Simulation summary

At the r2SCAN ΔSCF on r2SCAN+rVV10 geometries level, a C atom (in C8H24N4Ta; bonded to 3 H and N; one of 8 alike) of the adsorbed product of the step O-H* + Ta(NMe2)5 → O-Ta(NMe2)4* + HNMe2 on hydroxylated monoclinic HfO2(-111), with 2.3 terminal OH, 2.3 bridging OH and 2.3 H2O per nm² (coverage 0.76 per nm²) (remark: its lab check passed, but had no case like this; the product may have lower forms) shows a C 1s core ionization energy (relative to the vacuum level of the surface with no adsorbate, calibrated using one experimental peak) of 290.03 eV.